Formula, Space group, Functional, Heat of formation [eV/atom]
orthorhombic Sn₂PbS₂Se, Cmcm, PBEsol, -0.48